Computed values

PBEsol run on Mo1 P4 Ta2 Ti1 (space group P3m1) finished: E_f = -0.99 eV/atom
PET-OMat-S (machine-learned potential) run on In2 Pt3 W1 (space group P4/mmm) finished: E_f = -0.27 eV/atom
N12 run on Hf1 N6 Ti2 Zr3 (space group P3̄m1) finished: E_f = -1.64 eV/atom
PBEsol run on Al2 C4 Mo3 Ta3 (space group P3m1) finished: E_f = -0.28 eV/atom
PET-MAD-S 1.6+D3(BJ) (machine-learned potential) run on Al1 Hg2 Li1 Se4 (space group I4̄) finished: E_f = -0.75 eV/atom
PBEsol run on As5 Ga6 Sb1 (space group Cm) finished: E_f = -0.15 eV/atom
PBEsol run on ordered YPdCd₀.₅Hg₀.₅Ge₂ (space group C222) finished: E_f = -0.56 eV/atom
HSE06 run on Cl4 Cs2 In1 Tl1 (space group P2/m) finished: E_f = -1.51 eV/atom
PBEsol run on Ag5In (space group C2/m) finished: E_f = -0.05 eV/atom
r2SCAN run on Mg1 Se2 Sn3 Te2 (space group R3m) finished: E_f = -0.52 eV/atom
HSE06 run on As1 B5 P3 Sb1 (space group R3m) (remark: doubtful: it includes the strain energy of another functional's geometry) finished: E_f = -0.15 eV/atom
LDA run on ordered Ga₀.₅Al₀.₅P₀.₅As₀.₅ (space group R3m) finished: E_f = -0.43 eV/atom
MS-PBEl run on C1 N2 Nb6 (space group P3̄1m) finished: E_f = -0.78 eV/atom
r2SCAN run on S1 Sc2 Se2 (space group Immm) finished: E_f = -2.02 eV/atom
SG4 run on Ge1 Ir1 Pd1 Si1 (space group P4mm) finished: E_f = -0.36 eV/atom
BLYP run on La2 Na1 O2 S4 Ta1 (space group P1) finished: E_f = -2.29 eV/atom
PBEsol run on In2 Mo1 O8 Sb1 (space group Cmmm) (remark: not the ground state) finished: E_f = -1.67 eV/atom
PET-OMAD-S (machine-learned potential) run on Au1 In1 Zr1 (space group F4̄3m) finished: E_f = -0.52 eV/atom
PET-OMAD-S (machine-learned potential) run on Au5 Sn1 (space group C2) finished: E_f = -0.05 eV/atom [experiment: Au5 Sn1 (ζ′, hcp, R32): formation enthalpy -34.8 kJ/mol]
revTPSS run on C3 Mo1 Ta1 W1 (space group P6̄) (remark: doubtful: it includes the strain energy of another functional's geometry) finished: E_f = -0.27 eV/atom
PET-OMat-S (machine-learned potential) run on Al4 N1 P1 Sb2 (space group P4̄m2) finished: E_f = -0.24 eV/atom
PBEsol run on ScTiP2 (space group I41/amd) finished: E_f = -1.35 eV/atom
HSE06 run on ordered Lu₂Se₂.₅S₀.₅ (space group Pm) finished: E_f = -2.05 eV/atom
vdW-DF-cx run on Al6 Cu1 La1 (space group P4/mmm) (remark: doubtful: it includes the strain energy of another functional's geometry) finished: E_f = -0.29 eV/atom
r2SCAN run on Nb1 Ni2 Ti1 Zn2 (space group P3̄m1) finished: E_f = -0.29 eV/atom
SOGGA11 run on Li3CrMo2O6 (space group C2/m) (remark: not the ground state; doubtful) finished: E_f = -1.68 eV/atom
PET-OMAD-S (machine-learned potential) run on Al1 Bi1 Te3 (space group P2₁/m) finished: E_f = -0.28 eV/atom
r²SCAN+SOC run on ordered SnPbS₁.₅Se₀.₅ (space group Pmmm) finished: E_f = -0.47 eV/atom
PBEsol run on Cd2 Co6 In1 Sc3 (space group C2/m) finished: E_f = -0.10 eV/atom
r2SCAN run on Bi1 Ca2 Li1 O1 (space group P4/mmm) finished: E_f = -1.82 eV/atom
RPA@r²SCAN run on LiGePSe (space group R3m) finished: E_f = -0.54 eV/atom
PBEsol+D3 run on In7PSb6 (space group I-4m2) (remark: doubtful: it includes the strain energy of another functional's geometry) finished: E_f = -0.07 eV/atom